DFT results

1. In5AlAs6 (space group Immm, #71): PBE density 5.923 g/cm3, ⟨dNN⟩ 2.869 Å, length of lattice vector a 4.077 Å, cell length b 8.190 Å, unit cell dimension c 17.64 Å, mean radius of the first coordination shell around the arsenic site 3.228 Å